DFT results

At the r²SCAN level, tetragonal KSrLa₃Te₁₀ [I4mm] shows a −ε1/ε2 at 1064 nm of 3.26 and a polarised reflectance contrast ΔR at 1064 nm of 68 points.